Simulation summary

film of Fm-3m MgS(100) on P6_3/mmc BN(0001) / r2SCAN+rVV10 / work of interfacial separation: 0.32 J/m^2 / shortest film–substrate distance: 3.49 Å / interface dipole potential step ΔV: 0.24 eV
film of C2/m Zn2V2O7(110) on P6_3/mmc WS2(0001) / r2SCAN+rVV10 / work of interfacial separation: 0.27 J/m^2 / shortest film–substrate distance: 2.97 Å / interface dipole potential step ΔV: 0.10 eV
Cmcm ScGe(001) on P-3m1 Pr2O2Se(0001) / r2SCAN+rVV10 (remark: this method failed a lab check: work of separation) / work of interfacial separation: 1.38 J/m^2
film of Fm-3m HfN(100) on R-3m Bi(0001) / r2SCAN+rVV10 / work of interfacial separation: 1.03 J/m^2 / shortest film–substrate distance: 3.01 Å / contact potential difference Φ(HfN) − Φ(Bi): -1.92 eV
film of R-3m GeSb2Te4(0001) on I4/mcm TlInTe2(100) / r2SCAN+rVV10 / work of interfacial separation: 0.23 J/m^2 / shortest film–substrate distance: 3.71 Å / interface dipole potential step ΔV: 0.01 eV
film of Pm-3m YMg(110) on Pnma YF3(010) / r2SCAN+rVV10 (remark: this method failed a lab check: work of separation) / work of interfacial separation: 0.69 J/m^2
film of P6/mmm TaB2(10-11) on Fm-3m VN(100) / r2SCAN+rVV10 / work of interfacial separation: 1.87 J/m^2 / shortest film–substrate distance: 2.13 Å / contact potential difference Φ(TaB2) − Φ(VN): 0.78 eV
F-43m CdS(110) on Ia-3 Lu2O3(110) / r2SCAN+rVV10 / work of interfacial separation: 0.78 J/m^2 / shortest film–substrate distance: 2.22 Å / interface dipole potential step ΔV: 1.65 eV
Ga(010) deposited on AlF3(11−20) (rhombohedral trifluoride type) / r2SCAN+rVV10 (remark: this method failed a lab check: a work of adhesion's change between two substrates) / work of separation (WoS): 0.35 J/m^2 / work of adhesion Wad (at most 2γ_metal): 0.35 J/m^2 / contact angle: 138 °
film of R-3m KTbS2(10-14) on P6_3mc BeO(10-10) / r2SCAN+rVV10 / work of interfacial separation: 1.14 J/m^2 / shortest film–substrate distance: 2.25 Å / interface dipole potential step ΔV: -0.51 eV
Ni(111) deposited on HfSiO4(100) (zircon type) / r2SCAN+rVV10 (remark: this method failed a lab check: a work of adhesion's change between two substrates) / work of separation (WoS): 1.07 J/m^2 / work of adhesion Wad (at most 2γ_metal): 1.07 J/m^2 / contact angle: 125 °
film of Pm-3n Mo3Ga(111) on R-3m SrSn2As2(0001) / r2SCAN+rVV10 / work of interfacial separation: 2.18 J/m^2 / shortest film–substrate distance: 2.71 Å / contact potential difference Φ(Mo3Ga) − Φ(SrSn2As2): 0.30 eV
F-43m GaAs(110) on P63/m Si3N4(10-10) / r2SCAN+rVV10 / work of interfacial separation: 1.64 J/m^2 / shortest film–substrate distance: 1.89 Å / interface dipole potential step ΔV: -1.34 eV
film of Fm-3m NdSe(100) on P-4m2 InGaAs2(001) [zincblende (100)] / r2SCAN+rVV10 (remark: this method failed a lab check: work of separation) / work of interfacial separation: 1.34 J/m^2
Tl(0001) deposited on Ta-ended TaN(10−11) (tungsten carbide structure) / r2SCAN+rVV10 / work of separation (WoS): 2.17 J/m^2 / work of adhesion Wad (at most 2γ_metal): 0.94 J/m^2 / contact angle: 0 ° / film–substrate separation: 2.58 Å
film of Fm-3m Mg2Sn(111) on I-4 InPS4(100) / r2SCAN+rVV10 / work of interfacial separation: 0.70 J/m^2 / shortest film–substrate distance: 2.38 Å / interface dipole potential step ΔV: -2.81 eV